HSE06 on r2SCAN geometries gives an O atom (bonded to 2 In, 1 Ga and 1 Zn; 2.70 Å from the defect) at interstitial H (charge -1; as H on metal; nearest metals Zn at 1.7 Å, In at 2.0 Å, Ga at 2.5 Å, Zn at 3.0 Å and In at 3.1 Å) in amorphous In-Ga-Zn oxide (In:Ga:Zn = 4:2:3) (remark: such values missed their lab check; a learned potential made the glass; usually not the lowest form at this charge; includes a lasting rearrangement of the glass) a quadrupole coupling C_Q of ¹⁷O of -2.86 MHz.
LAK on r2SCAN geometries predicts that an O atom (bonded to 1 Ga and 3 Zn; 3.53 Å from the defect) at an O vacancy holding one H (charge -1; as H on metal; the missing O was bonded to 3 Ga; nearest metals Ga at 1.4 Å, Zn at 2.0 Å, Ga at 2.3 Å, Zn at 3.0 Å and Ga at 3.2 Å) in a-In–Ga–Zn–O with cation ratio In:Ga:Zn = 1:2:1 (remark: such values missed their lab check; a learned potential made the glass; metals trap two of the electrons, and in HSE06 such forms are almost never as stable as charge +1) has a quadrupole coupling C_Q of ¹⁷O of -2.06 MHz.
LAK on r2SCAN geometries gives an O atom (bonded to 2 In and 2 Zn at 1.98 to 2.31 Å) in a-In–Ga–Zn–O with cation ratio In:Ga:Zn = 2:1:1 (defect-free, quenched sample 4) (remark: such values missed their lab check; a learned potential made the glass; the sign means little, as η is near 1) a quadrupole coupling C_Q of ¹⁷O of 1.21 MHz.
LAK on r2SCAN geometries predicts that an O atom (bonded to 1 In, 1 Ga and 1 Zn; 3.75 Å from the defect) at interstitial H (charge -1; as H on metal; nearest metals Ga at 1.7 Å, Zn at 1.7 Å, Ga at 3.0 Å, In at 3.3 Å and Ga at 3.4 Å) in non-crystalline InGaZnO4 (remark: such values missed their lab check; a learned potential made the glass; the structure isn't a minimum in HSE06; usually not the lowest form at this charge) has a quadrupole coupling C_Q of ¹⁷O of 4.40 MHz.